{"compound": "C14H12Cl2OS", "space_group": "P1", "method": "r2SCAN+rVV10", "number of electrons in occupied 2p states per C atom": 2.8, "centroid of the occupied C 2p PDOS (E_VBM = 0) [eV]": -4.49, "number of electrons in occupied 1s states per H atom": 0.7, "centroid of the occupied H 1s PDOS (E_VBM = 0) [eV]": -5.45, "number of electrons in occupied 2p states per O atom": 4.8, "centroid of the occupied O 2p PDOS (E_VBM = 0) [eV]": -2.77}
{"compound": "ZrRuAl", "space_group": "Pnma", "method": "r²SCAN", "Bader volume averaged over Zr sites [Å³]": 14.2, "Bader volume averaged over Ru sites [Å³]": 28.2, "Bader volume averaged over Al sites [Å³]": 8.7}